First-principles data

AgBiMo2O8 [I-4], neutral Cu interstitial, 24-atom cell, from the pure elements | DFT (r2SCAN) (remark: doubtful: it includes the strain energy of another functional's geometry) | E_form 2.51 eV